With LAK on r²SCAN geometries, we obtain for In2O3 (cubic, Ia-3) with a substitutional Pb content of 4.8×10²⁰/cm³ (1.56% of In lattice sites) (charge-neutral periodic doping, site bonded to 6 oxygen atoms, cell fixed to the undoped r2SCAN lattice, dopant site symmetry 2, no spin-orbit interaction) (remark: the same calculation in HSE06 missed its lab check; another form is close in energy, and other methods may prefer it; the mass is rough, as the band is strongly mixed) an optical effective mass of the electrons of 0.456 m_e and a unscreened plasma energy of 1.20 eV.
With LAK on r²SCAN geometries, we obtain for In-site-doped InN (P63mc, [C]/([C]+[In]) = 6.25%, N_C = 2.0×10²¹ cm⁻³) (neutral-dopant supercell, cell held at the pristine r2SCAN lattice, mirror-only site symmetry, spin-orbit coupling omitted) (remark: the same calculation in HSE06 missed its lab check; the host is distorted throughout the cell; the mass is rough, as the band is strongly mixed) an optical effective mass of the electrons of 0.651 m_e and a unscreened plasma energy of 2.06 eV.
Calculations on Si_In-substituted γ-InSe (R3m) at an Si fraction of 3.12% on the In site, 5.3×10²⁰ cm⁻³ (3D bulk layered phase, charge-neutral ordered dopants, site bonded to 3 Se and 1 In, upper half of its layer along z, undoped r2SCAN+rVV10 cell, 3m dopant site, no spin-orbit) with HSE06 on r²SCAN+rVV10 geometries (remark: this method missed its lab check; another form is close in energy, and other methods may prefer it; the sampled k-points may miss some valleys) yield an optical effective mass of the electrons of 0.350 m_e and a unscreened plasma energy of 1.45 eV.
With DFT (r2SCAN), we obtain for MgZnO2, Pmc2₁ phase, with 12.5% of Mg replaced by Si (2.6 × 10^21 cm^-3) (ordered alloy, periodically repeated neutral dopants, lattice constants fixed at the undoped r2SCAN values, no SOC) (remark: the same calculation in HSE06 missed its lab check) an optical effective mass of the electrons of 0.870 m_e and a unscreened plasma energy of 2.90 eV.